Computed values

[HSE06-D3(BJ)//r²SCAN+rVV10 with a ωB97M-V cluster correction] α-cristobalite SiO2(101) at a single-silanol coverage of 4.9 groups/nm², etch step (*O)2GeF2 + HF(g) + H2O(g) → (*O)GeF3 + *OH + H2O(g) (HF breaking the Ge-O back bond, with H2O as the proton's relay; once the site has reacted with 1 HF; Ge in place of the reacting Si atom), cell area 1.63 nm² (remark: not checked against measurements): co-adsorption energy of both molecules before reaction (negative if bound) = -1.36 eV, reaction energy (from the separated reactants to the separated products) = -0.20 eV, reaction energy (from the separated reactants to the adsorbed products, before desorption) = -0.79 eV, desorption energy of the gaseous product = 0.58 eV
[HSE06-D3(BJ)//r²SCAN+rVV10 with a CCSD(T) cluster correction] (0001)-oriented beta-Si3N4 with surface concentrations of 6.0 NH2/nm2 and 6.0 NH/nm2, reaction N-SiH(NMe2)2* + NH3 + NH3 → N-SiH(NH2)(NMe2)* + HNMe2 + NH3 (co-reactant's ligand exchange; following N-H* + SiH(NMe2)3 → N-SiH(NMe2)2* + HNMe2; the grafted Si is bonded to one NH of the surface), cell area 1.50 nm² (remark: not checked against measurements): co-adsorption energy of both molecules before reaction (negative if bound) = -0.66 eV, reaction energy (from the separated reactants to the separated products) = 0.29 eV, reaction energy (from the separated reactants to the adsorbed products, before desorption) = -0.41 eV, desorption energy of both gaseous products = 0.69 eV